Simulation summary

SeTe5Zn6 (P-4m2)
functional: WC
hole effective mass (harmonic mean over directions): 0.198 m_e

BiHMgRa (P3m1)
functional: r2SCAN+SOC
hole effective mass (harmonic mean over directions): 0.247 m_e